Calculated properties

hydrogen interstitial (H_i) in low-density amorphous InGaZnO₄, density 5.24 g/cc (defect charge -1, hydroxyl bridging Zn and In via its O, with bonds of 1.97 and 2.14 Å respectively, H to next O 1.82 Å) was studied in r2SCAN meta-GGA (remark: a learned potential made the glass; this method's wavenumbers just missed their lab check), where its harmonic vibrational frequency of the O-H stretch equals 3461 cm^-1, its d_O-H equals 0.978 Å and its Bader charge of the hydrogen atom equals 0.60 e.